v2-sregTM gives a (110) film of Ag1 Au1 Hf1 (with a thickness of about 8 Å) a vacuum work function of 4.47 eV.

GGA-PBEsol gives As1 C2 Cr4 Ge1 (P-6m2, #187) (remark: doubtful) a near-Fermi-level density of states (DOS, window half-width ≈ 0.2 eV) of 0.859 states/eV per atom.

Measurements on undoped PbSe (Fm-3m) find a band gap of 0.28 eV (direct). optPBE-vdW gives Be replacing Pb in rocksalt PbSe (1 in every 16 substituted) a calculated largest Eg near the Fermi energy of 0.589 eV and a calculated ε(lowest unoccupied) − ε(highest occupied) of 0.589 eV.

GGA-PBEsol gives a (100) film of Rb2CdF2Cl2 (about 9 Å thick (on the ordered crystal's own axes), with Cu for the outermost Cd) an average nearest-neighbor distance of 2.414 Å, a thickness between the outermost atoms of 6.978 Å and a distance from a substituent to the closest unsubstituted atom of the slab of 2.132 Å.

PBEsol+DMFT gives a neutral Ge-on-Cr antisite in Cr1 Ge1 Ni1 (Cmcm, #63) (supercell of 24 atoms) a largest lasting magnetic moment of any d shell in the paramagnetic regime of 2.233 μB and a largest unscreened (instantaneous) d-shell local moment of 2.871 μB.

MS2 predicts that Cu1 S3 Sc1 Sn1 (Cmc2_1, #36) has a calculated largest Eg near the Fermi energy of 1.301 eV and a calculated ε(lowest unoccupied) − ε(highest occupied) of 1.301 eV.

r²SCAN gives Au3 Mg2 Sn1 Sr3 (Amm2, #38) an atomic volume of 26.4 Å³/atom.

GGA-PBEsol gives Hg replacing Na in K1 Na2 O4 V1 (I-42m, #121) (1 in every 8 substituted) an energy of substitution of 3.56 eV.

PET-MAD-S 1.6 (machine-learned potential) predicts that a (110)-oriented H1 Ru1 surface (Fm-3m, #225) (t_film = 7.0 Å) has an E_surf of 2.62 J m⁻².

HSE gives Cu5 Ga2 In1 (I4/mmm, #139) a near-Fermi-level density of states (DOS, window half-width ≈ 0.4 eV) of 0.185 states/eV per atom.

r²SCAN predicts that the (100) surface of MgTl2SiSe4 (I-42m) (4.0 Å film) has an E_surf of 0.25 J m⁻².

GGA-PBEsol gives Ni2 Sb2 Sm1 (P4/nmm, #129) (remark: not the ground state) a cell parameter a of 4.419 Å, a lattice constant c of 9.890 Å, a ρ_calc of 8.793 g/cm^3, an average nearest-neighbor distance of 2.654 Å and a closest atom–atom distance of 2.477 Å.

SevenNet-l3i5 (machine-learned potential) gives a (10-10)-oriented Pd1 Sm1 Zn1 surface (P-62m, #189) (t_film = 6.2 Å) an E_surf of 0.87 J m⁻².

r²SCAN predicts that a neutral Ge-on-P antisite in Ge1 Na1 P1 (P3m1, #156) (supercell of 72 atoms) has an average outward breathing displacement of the defect's nearest neighbours of 0.125 Å and a largest displacement of a host atom of 0.139 Å.

vdW-DF3-opt2 predicts that 1T-TaS2 has a near-Fermi-level density of states (DOS, window half-width ≈ 0.4 eV) of 0.461 states/eV per atom.

HSE predicts that a (10-10)-oriented Sc2 Si1 Te1 surface (R-3m, #166) (t_film = 3.4 Å) has a vacuum work function of 4.19 eV.

r²SCAN gives a (110)-oriented In1 K1 Se1 surface (Cmcm, #63) (t_film = 11.8 Å) an E_surf of 0.54 J m⁻².

r²SCAN predicts that a (11-20)-oriented Ga1 Mg4 Pt2 Si1 surface (P-6m2, #187) (t_film = 8.6 Å) has a near-Fermi-level density of states (DOS, window half-width ≈ 0.2 eV) of 0.308 states/eV per atom.

GGA-PBEsol predicts that a neutral Zr-site vacancy in Fe1 Ga1 Zr4 (P4/mcc, #124) (24-atom host supercell, chemical potentials taken from the elemental phases) has an energy of formation of 2.93 eV.

HSE12 predicts that a (100)-oriented Ba3 Ga2 Pd2 surface (Immm, #71) (t_film = 10.9 Å) has a near-Fermi-level density of states (DOS, window half-width ≈ 0.2 eV) of 0.483 states/eV per atom.

r²SCAN predicts that a (010)-oriented Hf2 Si1 Zn1 surface (P2_1/m, #11) (t_film = 9.2 Å) has an average nearest-neighbor distance of 2.572 Å, a geometric slab thickness excluding atomic radii of 7.777 Å and a closest atom–atom distance of 2.396 Å.

r²SCAN gives In2 Pd1 Sn4 Sr2 (I4/mmm, #139) an atomic volume of 27.3 Å³/atom.

SOGGA11 gives a neutral Nb-site vacancy in Nb1 Ni1 O4 (I4_1md, #109) (supercell of 36 atoms) a total spin moment ms of the cell of 6.984 μB and a largest local magnetic moment (spin contribution) of 0.834 μB.

r2SCAN+SOC gives a neutral C-site vacancy (site 2 of 4) in C7 Hf2 Zr5 (R-3m, #166) (42-atom host supercell, chemical potentials taken from the elemental phases) (remark: doubtful: it includes the strain energy of another functional's geometry) an energy of formation of 1.15 eV.

GGA-PBEsol gives the (110) surface of Ba4TeI4 (C2/m) (9.2 Å film) an ionization potential (IP) of 2.64 eV.

GGA-PBEsol gives a (100)-oriented Al1 In1 Mg1 surface (P4/nmm, #129) (t_film = 9.3 Å) an E_surf of 0.70 J m⁻².

DD-r2SCANH gives Ge replacing In (site 2 of 2) in Al3 Ga1 In2 P6 (Pm, #6) (1 in every 4 substituted) a calculated largest Eg near the Fermi energy of 1.107 eV and a calculated ε(lowest unoccupied) − ε(highest occupied) of 0.000 eV.

vdW-DF-C09 gives Sb replacing Sn in Ag1 Cu4 Sn1 (F-43m, #216) (1 in every 4 substituted) a near-Fermi-level density of states (DOS, window half-width ≈ 0.4 eV) of 0.343 states/eV per atom.

r²SCAN predicts that a (110)-oriented Al1 In2 P3 surface (Cmc2_1, #36) (t_film = 8.0 Å) has an E_surf of 0.70 J m⁻².

HSE gives As1 Br1 Sr2 (I4_1/amd, #141) an enthalpy of formation of -1.76 eV atom⁻¹.

HSE gives a neutral O-site vacancy (4-fold site) in O5 Sc2 Sr2 (C2/m, #12) (supercell of 36 atoms) a calculated largest Eg near the Fermi energy of 3.328 eV and a calculated ε(lowest unoccupied) − ε(highest occupied) of 1.672 eV.

r²SCAN predicts that Bi1 O12 Sb7 (P1, #1) (remark: doubtful: it includes the strain energy of another functional's geometry) has an enthalpy of formation of -1.39 eV atom⁻¹.